BaTiO3 (Amm2) by DFT (r2SCAN) → computed maximum bandgap in the neighbourhood of the Fermi energy 2.657 eV, computed highest occupied to lowest unoccupied eigenvalue gap 2.657 eV; vs experiment: BaTiO3 (perovskite): band gap = 3.4 eV (thermal gap (electron-hole ionisation enthalpy), extrapolated to 0 K)